According to optB88-vdW//rev-vdW-DF2, the reaction Al(N(CH3)2)(CH3)* → Al(N(CH3)2)* + CH3* on Al/Sc-terminated Al3Sc(111) (remark: this method puts whole depositions too far uphill) has a reaction energy for separately adsorbed reactants and products of 0.69 eV.
According to r2SCAN molecular dynamics, one impact of a neutral 4 eV Xe atom on pristine Pt(111) (polar angle of incidence 45°, impact parameters of 0.92 Å and 1.05 Å with respect to two first-layer Pt atoms, surface temperature 0 K, depth counted downward from the top host atom) (remark: one trajectory, not a mean) has an instantaneous penetration depth of the projectile at 154.1 fs of -2.06 Å, an instantaneous penetration depth of the projectile at 178.1 fs of -2.17 Å, an instantaneous penetration depth of the projectile at 214.1 fs of -2.56 Å, an instantaneous penetration depth of the projectile at 250.1 fs of -3.02 Å, an instantaneous penetration depth of the projectile at 322.1 fs of -3.96 Å and an instantaneous penetration depth of the projectile at 358.1 fs of -4.42 Å.